Task: estimate the DD-PBE0 on HSE06 geometries result for C on O's site next to Mg on Hf's site in monoclinic HfO2 [P21/c] (charge 0, spin 1, on the O site with 3 Hf at a mean 2.08 Å, about C1 symmetry, nucleus: O with 3 Hf at 2.02 to 2.11 Å, 2.73 Å from the atom with the most spin) (remark: the ground state is unsure).
Answer: isotropic ¹⁷O HFCC -8.47 MHz, electron–nuclear dipolar coupling constant T for ¹⁷O (A∥ = A_iso + 2T) -3.14 MHz and ∫(ρ↑ − ρ↓) dV over the atom's Voronoi cell 0.042 electrons

Task: estimate the PBE0-D3(BJ)//ωB97X-D3(BJ) result for the pyridine-loss channel leading to NbF₅⁻ in gas-phase DEA to NbF₅·py (py: pyridine) (remark: not checked against measurements).
Answer: thermochemical onset at 0 K -0.55 eV

Task: estimate the transition-state theory on ωB97M-V//r²SCAN+rVV10 result for the reaction O-Co(C5H5)* + N2H4 → O-Co(NHNH2)* + CpH (co-reactant's ligand exchange; following O-H* + CoCp2 → O-Co(C5H5)* + CpH; the grafted Co is bonded to one O and one OH of the surface) on OH-terminated α-cristobalite SiO₂(101), 4.9 single SiOH/nm² (1.63 nm² cell) (remark: r2SCAN+rVV10 missed its lab check on barriers; a lower path may exist; a spin crossing wasn't calculated; the reference surface isn't in its lowest form; this method's largest rise lies between other states).
Answer: log10 of the surface reaction rate constant in s⁻¹, starting from the adsorbed state, at 100 °C -14.5, log10 of the surface reaction rate constant in s⁻¹, starting from the adsorbed state, at 200 °C -8.7, log10 of the surface reaction rate constant in s⁻¹, starting from the adsorbed state, at 300 °C -4.9 and log10 of the surface reaction rate constant in s⁻¹, starting from the adsorbed state, at 400 °C -2.3

Task: estimate the r²SCAN result for Ag interstitial migration in TiSi₂ [#63] (axes a < c < b).
Answer: q_Bader(Ag) at the transition state -0.76 e, local magnetic moment on Ag in the transition state 0 Bohr magnetons, transition-state relaxation volume 29.2 Å^3, minimum Ag-Si distance at the transition state 2.36 Å and minimum Ag-Ti distance at the transition state 2.66 Å

Task: estimate the r²SCAN+rVV10 result for BCl₃ adsorbed on clean tetragonal W₂N(001) (β-Mo₂N type) (coverage 0.68 per nm², intact) (remark: the surface is metastable, as it has a lower form).
Answer: length of the shortest adsorbate-to-surface Cl-W bond 2.48 Å, length of the shortest adsorbate-to-surface B-W bond 2.29 Å and largest-magnitude change in B-Cl bond length on adsorption (signed) 0.308 Å

Task: estimate the DD-PBE0 + transition-state theory with r²SCAN prefactors result for hydrogen interstitial (H_i) in amorphous In-W oxide with In:W = 14:1 (mean over sites) (remark: a learned potential made the glass; not checked against measurements; in r2SCAN it would probably ionise first at most sites).
Answer: lg(k/s⁻¹) for the lowest-barrier H jump from metal to metal at 100 °C in charge state -1 0.8, lg(k/s⁻¹) for the lowest-barrier H jump from metal to metal at 250 °C in charge state -1 4.3 and lg(k/s⁻¹) for the lowest-barrier H jump from metal to metal at 400 °C in charge state -1 6.3

Q: What does LAK on r²SCAN geometries give for an O atom (bonded to 2 Ga and 1 Zn; to 2 Ga without the defect; 3.46 Å from the defect) at an O vacancy holding one H (charge -1; as H on metal; the missing O was bonded to 2 Ga and 1 Zn; nearest metals Ga at 1.8 Å, Ga at 1.9 Å, Ga at 3.1 Å, Ga at 3.1 Å and Zn at 3.3 Å) in amorphous oxide of Ga and Zn in the atomic ratio 2:1 (remark: such values missed their lab check; a learned potential made the glass; metals trap two of the electrons)?
A: The ¹⁷O QCC (C_Q) is 5.43 MHz.

Task: estimate the ωB97X-D3(BJ) result for the product complex of the gas-phase reaction Al(CH3CH(CH3)O)(CH3)2 + SiF(OSiH3)3 → Al(CH3CH(CH3)O)(CH3)F + Si(CH3)(OSiH3)3 (singlet; second reactant: a molecular model of a fluoride; surface modeled: silica).
Answer: separation of the silicon and carbon atoms between which the reaction forms a bond 1.84 Å and Mayer bond order (MBO) of the Si–C bond created during the reaction 1.22

Q: What does LAK on r²SCAN geometries give for an O atom (bonded to 2 Ga and 1 Zn; 3.08 Å from the defect) at an O vacancy holding two H (charge 0; as two H on metals; the missing O was bonded to 3 Ga; nearest metals Ga at 1.7 Å, Ga at 1.9 Å, Ga at 2.1 Å, Zn at 2.9 Å and Ga at 3.0 Å) in amorphous oxide of Ga and Zn in the atomic ratio 5:1 (remark: such values missed their lab check; a learned potential made the glass)?
A: The ¹⁷O QCC (C_Q) is 5.24 MHz.

Task: estimate the r²SCAN result for the 12 non-hydroxyl O atoms (those within 4 Å of the defect) at interstitial H (charge +1; as a hydroxyl; nearest metals In at 2.6 Å, Zn at 2.7 Å, In at 2.8 Å, Zn at 2.9 Å and In at 3.0 Å) in amorphous oxide with a metal composition of In:Ga:Zn = 1:2:1 (remark: not checked against measurements; a learned potential made the glass; without the cell's charged background, about 0.2 eV higher per unit of positive charge).
Answer: average defect-induced change in the initial-state O 1s binding energy of the same atoms 0.09 eV

Q: What does ωB97X-D3(BJ) give for gaseous AsMe2(SiMe3) (name: dimethyl(trimethylsilyl)arsine)?
A: The distance between the central As atom and a coordinating C atom is 1.967 Å, the d(As–Si) is 2.344 Å, the carbon–arsenic–carbon angle is 98 ° and the C–As–Si valence angle is 97 °.

Task: estimate the HSE result for Ag incorporated on the Ge sublattice in argutite (GeO₂) (charge 0, spin 1/2, about D2h symmetry, nucleus: Ge with 6 O at 1.86 to 1.92 Å, 2.92 Å from the atom with the most spin, mean of 2 alike).
Answer: ⁷³Ge NQCC (eQV_zz/h) -21.9 MHz, nuclear quadrupole coupling asymmetry η 0.80, ∫(ρ↑ − ρ↓) dV over the atom's Voronoi cell 0.000 electrons, s-orbital spin population in the atom's PAW sphere -0.001 electrons, net p-electron spin within the atom's projector augmented-wave sphere -0.001 electrons and d contribution to the site's PAW-sphere spin magnetisation 0.001 electrons

Q: What does r²SCAN give for Si on As's site next to interstitial H in cubic BAs [F-43m] (charge 0, Cs symmetry)?
A: The bond length r(H–B) at the defect centre (64-site cell, one-point Brillouin-zone sampling) is 1.215 Å, the bond length r(Si–H) at the defect centre (64-site cell, one-point Brillouin-zone sampling) is 1.579 Å and the total spin moment m_spin is 0 Bohr magnetons.

Q: What does BEEF-vdW + harmonic transition-state theory on rescaled rev-vdW-DF2 geometries and vibrations give for inward diffusive transport of N at the mixed Al–Ni termination of NiAl(110) (the most weakly bound atom of an adsorbed layer of 5.7 N atoms/nm² (4 per cell), with the others left on the surface, from its most stable site up to 2.15 Å deep to that 2.15 to 4.3 Å deep) (remark: not checked against measurements)?
A: The base-10 logarithm of the rate constant in s⁻¹ at 200 °C is 12.0, the base-10 logarithm of the rate constant in s⁻¹ at 300 °C is 12.2 and the base-10 logarithm of the rate constant in s⁻¹ at 400 °C is 12.3.

Task: estimate the HSE result for Si on As's site next to a vacancy of Ga in zinc-blende GaAs [F-43m] (charge -1, spin 1/2, about Cs symmetry, nucleus: As with 4 Ga at 2.45 to 2.47 Å, 4.0 Å from the atom with the most spin) (remark: this charge is never the stable one; the isotropic part lacks core polarization; in a test radical the isotropic part was over 25% off the all-electron value).
Answer: arsenic-75 hyperfine tensor eigenvalue with the smallest absolute value 19.2 MHz, intermediate-magnitude principal value of the ⁷⁵As hyperfine tensor 20.3 MHz and arsenic-75 hyperfine tensor eigenvalue with the largest absolute value 64.6 MHz

Q: What does r²SCAN on HSE06 geometries give for C on O's site next to Zn on Ga's site in beta-Ga2O3 [C2/m] (charge 0, spin 1/2, on the Ga site with 4 O at a mean 1.84 Å and the O site with 3 Ga at a mean 1.87 Å, about C1 symmetry, nucleus: Ga with 4 O at 1.81 to 2.00 Å, 2.85 Å from the atom with the most spin) (remark: the isotropic part lacks core polarization; in a test radical the isotropic part was over 25% off the all-electron value)?
A: The isotropic hf interaction constant a of ⁶⁹Ga is 24.1 MHz and the Ga-69 dipolar hyperfine constant A_dip (A∥ = A_iso + 2A_dip) is 1.55 MHz.